Simulation summary

formula & space group & system & functional & remark & formation energy [eV] \\
\hline
BaSrHfTiO6 & F-43m & neutral Sr-on-Ba antisite, 40-atom cell, from the pure elements & SevenNet-l3i5 (machine-learned potential) & - & -0.16 \\
Hf3Ti3C2N4 & Cm & neutral C vacancy (next to 4 Hf and 2 Ti), 36-atom cell, from the pure elements & r2SCAN meta-GGA & - & 1.96 \\
NbTaC & P3m1 & neutral Ta-on-Nb antisite (TaNb), 27-atom cell, from the pure elements & r2SCAN meta-GGA & - & -0.13 \\
delafossite RhCuO$_{2}$ & - & neutral O vacancy (VO), under +3% of biaxial strain in the (0001) plane, 28-atom cell, from the pure elements & SevenNet-0 (machine-learned potential) & - & 2.70 \\
ordered In$_{0.5}$Ga$_{0.25}$Al$_{0.25}$N & P2$_{1}$ & neutral N vacancy (VN) (next to 1 Ga and 3 In), 32-atom cell, from the pure elements & PBE+D3 & doubtful: it includes the strain energy of another functional's geometry & 1.76 \\
Mo$_{2}$WSi$_{6}$ & C222 & neutral W vacancy (VW), 36-atom cell, from the pure elements & PET-MAD-S 1.6 (machine-learned potential) & - & 2.36 \\
ordered TaW$_{0.5}$Mo$_{0.5}$S$_{4}$ & Pmm2 & neutral O interstitial ($\mathrm{O_{i}}$), 24-atom cell, from the pure elements & r2SCAN meta-GGA & doubtful: it includes the strain energy of another functional's geometry & -0.50 \\
chalcopyrite copper indium diselenide & I$\bar{4}$2d & neutral Se vacancy (VSe), 32-atom cell, from the pure elements & DFT-LDA & doubtful: it includes the strain energy of another functional's geometry & 2.42 \\
EuSn3 & P4/mmm & neutral Sn vacancy (site 2 of 2), 32-atom cell, Eu-rich & PET-OMat-S (machine-learned potential) & - & -0.06 \\
ordered Hf$_{0.2}$Zr$_{0.4}$Ti$_{0.4}$N & C2/m & neutral Ti vacancy (VTi), 30-atom cell, from the pure elements & DFT (PBEsol) & - & 3.00 \\
rock-salt aluminum arsenide & - & neutral As-on-Al antisite (AsAl), 54-atom cell, Al-rich & DFT (PBEsol) & doubtful & 1.30 \\
YBe$_{2}$N$_{2}$Br & P$\bar{6}$m2 & neutral Y vacancy (VY), 24-atom cell, from the pure elements & DFT (PBEsol) & doubtful: it includes the strain energy of another functional's geometry & 4.59 \\
SnCa$_{2}$Ge$_{2}$ & P4/mbm & neutral Sn-on-Ca antisite (SnCa), 30-atom cell, from the pure elements & AM05 & doubtful: it includes the strain energy of another functional's geometry & 2.00 \\
ordered Al$_{0.5}$Ga$_{0.5}$F$_{3}$ & P4/mmm & neutral native Al interstitial ($\mathrm{Al_{i}}$), 32-atom cell, from the pure elements & DFT (PBE) & doubtful: it includes the strain energy of another functional's geometry & 4.13 \\
Mo$_{2}$WNbS$_{8}$ & P3m1 & neutral Mo vacancy (VMo) (site 1 of 2), 36-atom cell, from the pure elements & PET-OMat-S (machine-learned potential) & doubtful: it includes the strain energy of another functional's geometry & 6.07 \\
Al2BAs3 & P3m1 & neutral Al vacancy (site 1 of 2), 24-atom cell, from the pure elements & revPBE & doubtful: it includes the strain energy of another functional's geometry & 2.15 \\
HgAgAsS$_{3}$ & Cc & neutral Hg vacancy (VHg), 36-atom cell, from the pure elements & PBE+D3(BJ) & doubtful: it includes the strain energy of another functional's geometry & 2.18 \\
GaB$_{6}$As & C2 & neutral B vacancy (VB) (site 3 of 12), 32-atom cell, from the pure elements & DFT (PBE) & - & 2.04 \\
potassium tetrachloropalladate & P4/mmm & neutral Cl vacancy (VCl), under +0.75% of biaxial strain in the (001) plane, 28-atom cell, from the pure elements & DFT (PBEsol) & - & 2.51 \\
Hf4ZrSe9Te & P3m1 & neutral Cu interstitial, 45-atom cell, from the pure elements & DFT (PBEsol) & doubtful: it includes the strain energy of another functional's geometry & 0.55 \\
ordered Hf$_{0.25}$Zr$_{0.75}$O$_{2}$ & P1 & neutral Zr vacancy (VZr) (site 3 of 3), 36-atom cell, from the pure elements & vdW-DF-C09 & doubtful: it includes the strain energy of another functional's geometry & 16.80 \\
GaIn$_{2}$AsSb$_{2}$ & Pmn2$_{1}$ & neutral In vacancy (VIn) (next to 3 As and 1 Sb), 24-atom cell, from the pure elements & DFT (PBEsol) & doubtful & 2.72 \\
MgAg2Cd & Fm-3m & neutral Mg-on-Cd antisite, 32-atom cell, from the pure elements & DFT (PBEsol) & - & -0.25 \\
ordered In$_{0.5}$Ga$_{0.375}$Al$_{0.125}$N & P3m1 & neutral In-on-Ga antisite (InGa) (site 3 of 3), 48-atom cell, from the pure elements & DFT (PBEsol) & - & 0.93 \\